Simulation summary

Task: estimate the DFT-r2SCAN result for one H substituting for O in amorphous InGaZnO4 (H attached to Ga at a distance of 1.55 Å, q = -1, no O closer to H than the one at 2.58 Å) (remark: a learned potential made the glass; this method's wavenumbers just missed their lab check).
Answer: top harmonic frequency among the H vibrations 1973 cm-1 and Bader charge of H -0.40 e